compound  symmetry  system  functional  remark  result  measured
Ti3Fe  Immm  -  PET-OMat-S (machine-learned potential)  -  lowest optical phonon at the zone centre (negative if imaginary) 145.6 cm⁻¹  -
orthorhombic Li2Ni4As3P  Amm2, #38  -  PET-OMat-S (machine-learned potential)  -  formation energy -0.42 eV/atom  -
rhombohedral Hg4ZnSSe4  R3m, #160  -  DFT (r2SCAN)  -  lowest optical phonon at the zone centre (negative if imaginary) 16.63 cm⁻¹  -
orthorhombic Cd2Sn2SSe2Te  Pmm2, #25  -  DFT (PBEsol)  -  lowest optical phonon at the zone centre (negative if imaginary) -46.77 cm⁻¹  -
monoclinic Sn2Te5  C2/m, #12  -  DFT (r2SCAN)  -  mean electron effective mass 0.20 m_e  -
tetragonal TaSiP  P4/nmm, #129  -  HSE03  -  lowest optical phonon at the zone centre (negative if imaginary) 101.8 cm⁻¹  -
rhombohedral In3B2NAs4  R3m, #160  -  DFT (PBEsol)  without LO-TO splitting  highest zone-center phonon frequency 610 cm-1  -
trigonal Sn2TaSe4Te2  P3m1, #156  -  PET-OMAD-S (machine-learned potential)  doubtful: it includes the strain energy of another functional's geometry  formation energy -0.34 eV/atom  -
hexagonal SiSn  P-6m2, #187  -  HSEsol  -  computed band gap 0.60 eV  -
FeTe  P63/mmc  -  DFT (r2SCAN)  -  lattice constant a 4.259 Å; lattice constant c 5.096 Å; density 7.609 g/cm³; mean distance to the nearest neighbour 2.659 Å; mean distance from Fe to its 8 nearest neighbours 2.714 Å  a = 3.8, c = 5.65 Å (NiAs type, composition may deviate from nominal); FeTe (tetragonal, P4/nmm): density 6.8 g/cm³ (298 K)
LiCa2AgBr6  R3  +4.5% uniaxial strain along [1-100]  DFT (r2SCAN)  -  energy relative to the unstrained cell 4.086 meV/atom; uniaxial stress, positive in tension 0.996 GPa  -
C40 CrSi2  P6222  -  PET-MAD-S 1.6 (machine-learned potential)  -  lowest optical phonon at the zone centre (negative if imaginary) 204.4 cm⁻¹  -